First-principles data

Within r2SCAN, Zr5Sn3N (space group P6_3/mcm) is found to have a heat of formation of -1.0 eV per atom.
Rb2BeHfO4 (space group I-4) was studied in r2SCAN+rVV10, where its mean atomic volume equals 16 Å³/atom.